According to LAK + Landauer transport, an interstitial hydrogen impurity at the [001]-axis Σ5 (310) symmetric tilt boundary in Cu3Au-type Al$_3$Sc (0.95 solute atoms/nm²) (remark: the same calculation in r2SCAN missed its lab check on pure metals' clean boundaries; may not be converged) has a solute-induced increase in specific grain boundary resistance of 0.070 fΩ m², a specific resistance of 1.88 fΩ m², a mean electron reflection probability of 52.1 % and an areal Landauer conductance of 0.2767 ×10¹⁵ S/m².
At the PBEsol + Landauer transport level, the Σ3 (111) symmetric tilt grain boundary about the [1-10] axis in CsCl-type RuAl, with Co substituting for Ru (3.24 solute atoms/nm²) (remark: the same calculation in r2SCAN missed its lab check on pure metals' clean boundaries; the functionals differ widely on the added resistance; what a magnetic solute adds depends strongly on the functional; the functionals differ on the solute's moment; may not be converged; its magnetic state is unsure) shows a solute-induced increase in specific grain boundary resistance of -0.29 fΩ m², a specific resistance of 1.20 fΩ m², a mean electron reflection probability of 62.5 % and an areal Landauer conductance of 0.5194 ×10¹⁵ S/m².
According to r2SCAN + Landauer transport, Cl at the Σ5 (210)[001] symmetric tilt grain boundary in fcc Rh (substituting for Rh, 1.24 solute atoms per nm²) (remark: this method missed its lab check on pure metals' clean boundaries; may not be converged) has a solute-induced increase in specific grain boundary resistance of 0.074 fΩ m², a specific resistance of 0.384 fΩ m², a mean electron reflection probability of 47.5 % and an areal Landauer conductance of 1.237 ×10¹⁵ S/m².
According to LAK + Landauer transport, O at the asymmetric 35.4° grain boundary (1 -4 1)/(-11 -4 5) (Σ27) in fcc Cu (lowest-energy solute arrangement identified, 2.46 per nm²) (remark: the same calculation in r2SCAN missed its lab check on pure metals' clean boundaries; the solute changed the boundary's structure) has a solute-induced increase in specific grain boundary resistance of 0.332 fΩ m², a specific resistance of 0.503 fΩ m², a mean electron reflection probability of 36.2 % and an areal Landauer conductance of 0.7198 ×10¹⁵ S/m².
At the r2SCAN + Landauer transport level, the Ru-decorated Σ5 (210)[001] symmetric tilt grain boundary in bcc Mo (substitutional at Mo site, 1.13 solute atoms/nm²) (remark: this method missed its lab check on pure metals' clean boundaries; may not be converged) shows a solute-induced increase in specific grain boundary resistance of -0.007 fΩ m², a specific resistance of 0.939 fΩ m², a mean electron reflection probability of 53.2 % and an areal Landauer conductance of 0.5669 ×10¹⁵ S/m².
At the LAK + Landauer transport level, C at the asymmetric 31° grain boundary (-5 -3 4)/(-3 2 1) in θ-CuAl2 (lowest arrangement found, 1.81 solute atoms per nm²) (remark: the same calculation in r2SCAN missed its lab check on pure metals' clean boundaries) shows a solute-induced increase in specific grain boundary resistance of 0.16 fΩ m², a specific resistance of 1.19 fΩ m², an average electron reflection coefficient, incident from the (-5 -3 4) grain of 53.3 %, an average electron reflection coefficient, incident from the (-3 2 1) grain of 51.9 % and an areal Landauer conductance of 0.4405 ×10¹⁵ S/m².
At the r2SCAN + Landauer transport level, hcp Ru asymmetric 22° GB (10 -9 -1 7)/(5 -11 6 7) with interstitial C (site no. 53 of 101 in order of increasing energy from a machine-learning potential, 0.84 solutes per nm²) (remark: this method missed its lab check on pure metals' clean boundaries) shows a solute-induced increase in specific grain boundary resistance of 0.041 fΩ m², a specific resistance of 0.703 fΩ m², an average electron reflection coefficient, incident from the (10 -9 -1 7) grain of 52.2 %, an average electron reflection coefficient, incident from the (5 -11 6 7) grain of 53.3 % and an areal Landauer conductance of 0.7505 ×10¹⁵ S/m².
At the r2SCAN + Landauer transport level, the Σ3 (112) symmetric tilt grain boundary about the [1-10] axis in CsCl-type NiAl, with Ta substituting for Ni (2.49 solute atoms/nm²) (remark: this method missed its lab check on pure metals' clean boundaries; may not be converged) shows a solute-induced increase in specific grain boundary resistance of 0.439 fΩ m², a specific resistance of 0.730 fΩ m², a mean electron reflection probability of 43.3 % and an areal Landauer conductance of 0.5937 ×10¹⁵ S/m².
At the r2SCAN + Landauer transport level, (110)-twinned MnP-type NiSi with Si replaced by Al at the twin boundary (1.47 solute atoms/nm²) (remark: this method missed its lab check on pure metals' clean boundaries; may not be converged) shows a solute-induced increase in specific grain boundary resistance of 0.010 fΩ m², a specific resistance of 1.18 fΩ m², a mean electron reflection probability of 41.7 % and an areal Landauer conductance of 0.3528 ×10¹⁵ S/m².
According to LAK + Landauer transport, Ti at the Σ11 (113)[1-10] symmetric tilt grain boundary in fcc Ir (substituting for Ir, 2.72 solute atoms per nm²) (remark: the same calculation in r2SCAN missed its lab check on pure metals' clean boundaries; the solute hardly binds there; the solute's site lies off the boundary plane; may not be converged) has a solute-induced increase in specific grain boundary resistance of 0.193 fΩ m², a specific resistance of 0.491 fΩ m², a mean electron reflection probability of 49.7 % and an areal Landauer conductance of 1.010 ×10¹⁵ S/m².
According to r2SCAN + Landauer transport, Ti substituted for Si at the (011) twin boundary in TiSi$_2$ (C54 structure) (0.88 solutes/nm², a < b < c setting) (remark: this method missed its lab check on pure metals' clean boundaries; may not be converged) has a solute-induced increase in specific grain boundary resistance of 0.247 fΩ m², a specific resistance of 1.07 fΩ m², a mean electron reflection probability of 39.7 % and an areal Landauer conductance of 0.3691 ×10¹⁵ S/m².
According to PBEsol + Landauer transport, Ni_Si substitution at the Σ11 (113)[1-10] STGB in CaF2-type CoSi$_2$ (1.07 solute atoms/nm²) (remark: the same calculation in r2SCAN missed its lab check on pure metals' clean boundaries; may not be converged) has a solute-induced increase in specific grain boundary resistance of -0.28 fΩ m², a specific resistance of 1.59 fΩ m², a mean electron reflection probability of 56.4 % and an areal Landauer conductance of 0.3537 ×10¹⁵ S/m².